| Crystal | Symmetry | Theory | Result |
|---|---|---|---|
| monoclinic Cr2TaSe6 | C2/m, No. 12 | r2SCAN+rVV10 | electronic density of states N(E_F) with SO coupling 0.34 per eV per atom |
| trigonal SrGa2H2 | P-3m1, No. 164 | r²SCAN | imaginary dielectric function ε_2 (interband only) at 0.5 eV 3.0; imaginary dielectric function ε_2 (interband only) at 0.75 eV 0.51; imaginary dielectric function ε_2 (interband only) at 1 eV 3.8; imaginary dielectric function ε_2 (interband only) at 1.25 eV 7.0; imaginary dielectric function ε_2 (interband only) at 1.5 eV 13; imaginary dielectric function ε_2 (interband only) at 2 eV 12 |
| rhombohedral Sc4Rh2PdAu | R-3m, No. 166 | r²SCAN | Sc 3d projected DOS at the Fermi level (states/eV per Sc atom) 0.52; Rh 4d projected DOS at the Fermi level (states/eV per Rh atom) 0.41; Pd 4d projected DOS at the Fermi level (states/eV per Pd atom) 0.20; Au 5d projected DOS at the Fermi level (states/eV per Au atom) 0.13 |
| orthorhombic Ca3Ag3Zn8 | Immm, No. 71 | r²SCAN | σ_abs/V for a small spherical nanoparticle in water at λ = 400–700 nm 19 μm²/μm³; σ_abs/V for a small spherical nanoparticle in water at λ = 700–1350 nm 3.0 μm²/μm³ |
| tetragonal Ca2Cu3AgSn4 | P-4m2, No. 115 | r²SCAN | energy width ΔE of the hyperbolic window 0.00 eV; average interband ε₂ between 800 and 2500 nm 27 |
| hexagonal MgAg3Zn3 | P6_3/m, No. 176 | r²SCAN | ⟨V_Bader⟩(Mg) 6.0 Å^3; ⟨V_Bader⟩(Ag) 20.6 Å^3; ⟨V_Bader⟩(Zn) 14.6 Å^3 |
| orthorhombic Mg2AgGa3 | Pmm2, No. 25 | r²SCAN | heat of formation -0.12 eV per atom |
| orthorhombic SrZnO2 | Pnma, No. 62 | r²SCAN | ⟨V_Bader⟩(Sr) 15.8 Å^3; ⟨V_Bader⟩(Zn) 10.7 Å^3; ⟨V_Bader⟩(O) 14.3 Å^3 |
| cubic Rb2FeNpO6 | Fm-3m, No. 225 | r2SCAN+U | ΔE to next VB (same spin) 0.00 eV |
| tetragonal La6MgIn | P4/mmm, No. 123 | r²SCAN | net magnetization 0.00 μB per atom |
| hexagonal Mg5ZnIn2 | P6_3/mmc, No. 194 | r²SCAN | imaginary dielectric function ε_2 (interband only) at 3 eV 8.4; imaginary dielectric function ε_2 (interband only) at 5 eV 1.6 |
| orthorhombic SrAg2GeSe4 | I222, No. 23 | r2SCAN+rVV10 | m_e* 0.40 m0 |